{"compound": "Ba2HgO3", "space_group": "R-3m", "method": "DFT-r2SCAN", "theoretical band gap E_g [eV]": 2.68}
{"compound": "Li2CdCl4", "space_group": "Imma", "method": "DD-r²SCANH with spin-orbit coupling", "theoretical band gap E_g [eV]": 6.98}